1. CsMgI3 [P63/mmc, hexagonal], (10-10) face, d_slab = 7.0 Å: DFT (PBEsol) ionization potential 5.33 eV
2. CaO2 [Pna21], (010) surface, 7.2 Å film: TM ionization potential 4.17 eV
3. Mg2CdZn2Se5 [R3m, rhombohedral], (11-20) face, d_slab = 6.2 Å: HISS ionization potential 6.64 eV
4. Hf3N4 [C2/m], (001) surface, 10.8 Å film: r2SCAN+rVV10 ionization potential 5.49 eV